GGA-PBEsol predicts that Hg₄CdSe₂Te₃ (space group C2/m) (P = 1.5 GPa) has a near-Fermi-level density of states (DOS, window half-width ≈ 0.2 eV) of 0.485 states/eV per atom. GGA-PBEsol predicts that NbTaC₂ (space group P3̄m1) (P = 4 GPa) (remark: doubtful) has a near-Fermi-level density of states (DOS, window half-width ≈ 0.2 eV) of 0.474 states/eV per atom. TM predicts that AlTa₂V₃ (space group P4/mmm) has a near-Fermi-level density of states (DOS, window half-width ≈ 0.2 eV) of 1.013 states/eV per atom. optB88-vdW predicts that MgLaAgSi2 (space group I-4m2) has a near-Fermi-level density of states (DOS, window half-width ≈ 0.2 eV) of 0.512 states/eV per atom. LDA gives TaSc₂C₂ (space group C2/c) a near-Fermi-level density of states (DOS, window half-width ≈ 0.2 eV) of 0.447 states/eV per atom. v2-sregTM predicts that NiIr₅ (space group Amm2) (P = 2 GPa) has a near-Fermi-level density of states (DOS, window half-width ≈ 0.2 eV) of 1.352 states/eV per atom. AM05+U gives Fe₄EuCaSi₄ (space group Cmmm) a near-Fermi-level density of states (DOS, window half-width ≈ 0.2 eV) of 0.974 states/eV per atom, a spin polarization near the Fermi level of -28.41 % and a largest on-site spin moment of 6.646 μB. GGA-PBEsol gives rock-salt HgS (space group Fm-3m) a near-Fermi-level density of states (DOS, window half-width ≈ 0.2 eV) of 0.467 states/eV per atom and a mean Fermi velocity ⟨vF⟩ of 5.804 10⁵ m/s. vdW-DF2 predicts that Al₂Ga₃N₄P (space group R3m) (P = 3 GPa) has a near-Fermi-level density of states (DOS, window half-width ≈ 0.2 eV) of 0.065 states/eV per atom. BLYP gives InCuHf (space group P6̄2m) ((0001) biaxial strain, ε∥ = +1.5%, ε⊥ = 0) a near-Fermi-level density of states (DOS, window half-width ≈ 0.2 eV) of 0.463 states/eV per atom, an E_strained − E_unstrained of 5.754 meV per atom and an average in-plane stress (tensile positive) of 3.086 GPa. r2SCAN+SOC gives Gd₂B₃C₂ (space group Cmmm) (+0.75% strain applied along the [001] axis) a near-Fermi-level density of states (DOS, window half-width ≈ 0.2 eV) of 0.260 states/eV per atom, a largest on-site spin moment of 6.797 μB and a highest atom-resolved orbital moment mL in absolute value of 0.008 μB. LAK predicts that Cr₄Ta₅ (space group I4/mmm) has a near-Fermi-level density of states (DOS, window half-width ≈ 0.2 eV) of 0.823 states/eV per atom. r²SCAN gives CuHfZr (space group P4/mmm) a near-Fermi-level density of states (DOS, window half-width ≈ 0.2 eV) of 0.501 states/eV per atom and a relative total energy (P4/nmm phase taken as zero) of 0.50 meV per atom. HSE03+SOC gives Zr5WZn2 (space group I4/mmm) (-3% biaxial strain in the (110) plane) a near-Fermi-level density of states (DOS, window half-width ≈ 0.2 eV) of 0.931 states/eV per atom. r²SCAN gives Mo6SnPb (space group Pm-3) (+1.5% biaxial strain in the (001) plane, other dimensions held) a near-Fermi-level density of states (DOS, window half-width ≈ 0.2 eV) of 0.571 states/eV per atom, an E_strained − E_unstrained of 11.45 meV per atom and an average in-plane stress (tensile positive) of 7.298 GPa. GGA-PBEsol predicts that AuSrSi₂ (space group Cmcm) (keeping the SrPdSi₂ lattice) has a near-Fermi-level density of states (DOS, window half-width ≈ 0.2 eV) of 0.352 states/eV per atom.